CaLaRhPt (space group Amm2), at the lattice parameters of CaLaRhNi
functional: PBEsol
remark: without LO-TO splitting
highest optical phonon frequency at Γ: 205 cm⁻¹

TiCu3 (space group P63/mmc)
functional: PBEsol
lowest Γ-point phonon frequency excluding acoustic modes (imaginary reported as negative): 60.10 cm⁻¹
phonon resistivity ρph perpendicular to c at T = 300 K: 35.26 μΩ·cm
c-axis electron-phonon resistivity at 300 K: 53.28 μΩ·cm
EPC constant λ: 0.501
average distance an electron travels between collisions at 300 K: 2.666 nm

HgCdSe2 (space group Cm), at 4 GPa
functional: PBEsol
remark: without LO-TO splitting
highest optical phonon frequency at Γ: 208 cm⁻¹

InBiTa₂O₈ (space group P1̄)
functional: r2SCAN
enthalpy of formation: -2.50 eV per atom

Ta2NbWGe2Si6 (space group I4mm)
functional: LDA
remark: doubtful: it includes the strain energy of another functional's geometry
enthalpy of formation: -0.41 eV per atom

Pb7SnTe8 (space group Fm-3m)
functional: PBEsol
remark: without LO-TO splitting
highest optical phonon frequency at Γ: 108 cm⁻¹

ScGaAl₂N₄ (space group Pmm2), (001) biaxial strain, ε = +1%
functional: DD-RSH-CAM
calculated Eg^dir: 4.574 eV

CdGaSbSe (space group R3m), (0001) biaxial strain, ε = -2%
functional: r2SCAN
calculated Eg^dir: 0.517 eV

NaCdP (space group P6̄m2)
functional: PBEsol
lowest Γ-point phonon frequency excluding acoustic modes (imaginary reported as negative): 65.49 cm⁻¹

In₄P₃N (space group P4̄3m)
functional: LDA
mean density of states in a window of roughly ±0.4 eV centred on EF: 0.143 states/eV per atom

PdNiO₂ (space group R3̄m), (0001)-plane biaxial strain: +1%, cell clamped out of plane
functional: r2SCAN
lowest Γ-point phonon frequency excluding acoustic modes (imaginary reported as negative): 145.9 cm⁻¹

Ca₂AuZn₂ (space group Immm)
functional: r2SCAN+SOC
mean density of states in a window of roughly ±0.2 eV centred on EF: 0.570 states/eV per atom

NbMoN (space group P4/nmm)
functional: SevenNet-l3i5 (machine-learned potential)
c44: 101.4 GPa
ν (Hill average): 0.334
longitudinal wave velocity of the polycrystalline aggregate: 6.810 km/s
shear sound speed (polycrystalline): 3.398 km/s
Debye temperature (elastic): 485.2 K

Hf₈CuRuRh₂ (space group I4/mmm)
functional: PET-MAD-S 1.6 (machine-learned potential)
lowest Γ-point phonon frequency excluding acoustic modes (imaginary reported as negative): 58.84 cm⁻¹

LiRhIn2 (space group Fm-3m)
functional: r2SCAN
cell volume per atom: 16.9 Å3/atom

AgLiCdO₂ (space group C2/m)
functional: r2SCAN+D4
remark: doubtful: it includes the strain energy of another functional's geometry
enthalpy of formation: -1.04 eV per atom

MgGeP2 (space group I-42d), +1.6% uniaxial strain along [001]
functional: PBEsol
cell volume per atom: 22.0 Å3/atom

Y3SnAs4 (space group Pm-3m)
functional: LDA
bulk elastic modulus: 83 GPa

CuAgB₂S₂Se₂ (space group C2), (010) biaxial strain, ε = -0.8%
functional: HISS
calculated band gap: 3.10 eV

WTiSi₃C₅ (space group P3m1), -0.8% axial strain in the [112̄0] direction
functional: r2SCAN+D3(BJ)-ATM+SOC
remark: doubtful: the cells may differ in a second way, such as a distortion that only some of them made, so their differences needn't come from the stated change
mean density of states in a window of roughly ±0.2 eV centred on EF: 0.250 states/eV per atom
strain energy Es: -0.322 meV atom⁻¹
applied uniaxial stress (σ > 0 for tension): -1.676 GPa

Cd₃Zn₂Se₃Te₂ (space group Cm)
functional: r2SCAN
average bond length from Zn to its 4 closest atoms: 2.572 Å

MgSc₂B₆ (space group P6/mmm)
functional: r2SCAN+SOC
cell volume per atom: 9.9 Å3/atom

Be2Si2PAs3 (space group C2)
functional: r2SCAN+D4
cell volume per atom: 18.2 Å3/atom

CoNiCu₂ (space group I4̄m2)
functional: HSE06
remark: doubtful: the cells may be in different spin or electronic states, so their differences needn't come from the stated change
magnetization M: 0.71 μB per atom